First-principles data

1. mercury zinc telluride (Hg7ZnTe8) (Pm, monoclinic), As on the Te site (site 4 of 8), 1/16 substitution: DFT (PBEsol) energy of substitution 0.81 eV
2. Sc3GaAl2N6 (P3m1), C substituting for N (site 6 of 6), 1 in 18: MACE-MPA-0 (machine-learned potential) energy of substitution 3.03 eV
3. VRuCoSi3 (R3m), Cu substituting for Ru, 1 in 4: DFT (PBEsol) energy of substitution 0.53 eV
4. Ti3TaSi2Ge2 (Pmm2, orthorhombic), Nb on the Ta site, 1/4 substitution: PET-OMAD-S (machine-learned potential) energy of substitution -0.27 eV
5. InBiO4 (P2/c), Cl substituting for O (next to 2 Bi and 1 In), 1 in 16: DFT (r2SCAN) energy of substitution 1.64 eV
6. 1T-NbS2, Au on the Nb site, 1/9 substitution: OFR2 (remark: doubtful: it includes the strain energy of another functional's geometry) energy of substitution 4.47 eV
7. CaMgCu (P21/c), Sn substituting for Mg, 1 in 8: r²SCAN+SOC (remark: doubtful: it includes the strain energy of another functional's geometry) energy of substitution -1.13 eV
8. intermetallic YHfCo4 (F-43m, cubic), Lu on the Y site, 1/4 substitution: MACE-MPA-0 (machine-learned potential) energy of substitution -0.51 eV
9. FePt5 (C2/m), Ni substituting for Pt (site 2 of 3), 1 in 40: DFT (PBEsol) (remark: doubtful) energy of substitution 0.11 eV
10. yttrium copper fluoride (YCuF6) (R-3, rhombohedral), Cd on the Cu site, 1/4 substitution: hybrid DFT (HSE06) (remark: doubtful: it includes the strain energy of another functional's geometry) energy of substitution 0.93 eV
11. Ba2PN3 (P-1), Sr substituting for Ba (11-fold site), 1 in 12: hybrid DFT (HSE06) energy of substitution -0.17 eV
12. CrB-type TaB, Nb on the Ta site, 1/14 substitution: DFT (PBEsol) energy of substitution 0.03 eV
13. cesium chromium iodide (CsCrI3) (Pbcn, orthorhombic), Cl on the I site (site 1 of 2), 1/24 substitution: BLYP (remark: doubtful: it includes the strain energy of another functional's geometry) energy of substitution -0.96 eV
14. Mo3TaS4Se4, N on the S site (site 2 of 4) in a sheet, 1/12 substitution: DFT (r2SCAN) energy of substitution 1.54 eV
15. calcium copper tungsten oxide (CaCuW2O8) (P-1, triclinic), F on the O site (site 4 of 4), 1/32 substitution: r²SCAN+D3(BJ) (remark: doubtful: it includes the strain energy of another functional's geometry) energy of substitution -1.22 eV
16. intermetallic InSn3 (I4/mmm, tetragonal), Ag on the In site, 1/9 substitution: DFT (LDA) energy of substitution 0.30 eV